- dissociative attachment process e + BF2Br → F⁻ + BFBr in the gas phase: PBE0-D3(BJ)//ωB97X-D3(BJ) (remark: not checked against measurements) Eth (thermochemical, 0 K) 3.77 eV
- gas-phase dissociative ionization e⁻ + Ga(O)Me → GaO⁺ + CH3 + 2 e⁻: PBE0-D3(BJ)//ωB97X-D3(BJ) (remark: not checked against measurements) Eth (thermochemical, 0 K) 12.61 eV
- dissociative electron ionisation of an isolated PdCl molecule into Pd⁺, neutral Cl and 2 outgoing electrons: ωB97M-V//ωB97X-D3(BJ) (remark: not checked against measurements; includes a large, rough spin-orbit shift) Eth (thermochemical, 0 K) 11.09 eV
- gas-phase ion-pair formation e⁻ + BMeF → BMe⁺ + F⁻ + e⁻: r2SCAN-D4//ωB97X-D3(BJ) (remark: not checked against measurements) Eth (thermochemical, 0 K) 11.42 eV
- gas-phase dissociative electron attachment e⁻ + SnMe3(OCH2CF3) → SnMe3 + OCH2CF3⁻: PBE0-D3(BJ)//ωB97X-D3(BJ) (remark: not checked against measurements) Eth (thermochemical, 0 K) 1.22 eV
- the gas-phase dissociative ionization e⁻ + Ru(C6H6)(C4H6) → Ru(C4H6)⁺ + C6H6 + 2 e⁻, ligand: butadiene: ωB97M-V//ωB97X-D3(BJ) (remark: not checked against measurements) Eth (thermochemical, 0 K) 9.26 eV
- gas-phase dissociative ionization e⁻ + GeMe3Cl → GeMe2Cl + CH3⁺ + 2 e⁻: ωB97M-V//ωB97X-D3(BJ) (remark: not checked against measurements) Eth (thermochemical, 0 K) 13.14 eV
- the gas-phase ion-pair formation e⁻ + InH(OtBu) → In(OtBu)⁺ + H⁻ + e⁻: B2GP-PLYP-D3(BJ)//ωB97X-D3(BJ) (remark: not checked against measurements) Eth (thermochemical, 0 K) 8.47 eV
- gas-phase DEA reaction TiI2 + e⁻ → TiI⁻ + I: PBE0-D3(BJ)//ωB97X-D3(BJ) (remark: not checked against measurements) Eth (thermochemical, 0 K) 2.47 eV
- IrCl2 + H⁺ + 2e⁻ channel in the electron ionization of gas-phase IrHCl2: PBE0-D3(BJ)//ωB97X-D3(BJ) (remark: not checked against measurements) Eth (thermochemical, 0 K) 16.33 eV
- gas-phase dissociative ionization e⁻ + NEt2 → NEt⁺ (rearranged) + C2H5 + 2 e⁻, parent molecule: diethylaminyl radical: ωB97M-V//ωB97X-D3(BJ) (remark: not checked against measurements) Eth (thermochemical, 0 K) 10.02 eV
- electron ionization of gaseous HfCl(OH)3 with neutral loss of HfCl(OH)2 to leave OH⁺ and 2 free electrons: PBE0-D3(BJ)//ωB97X-D3(BJ) (remark: not checked against measurements) Eth (thermochemical, 0 K) 18.48 eV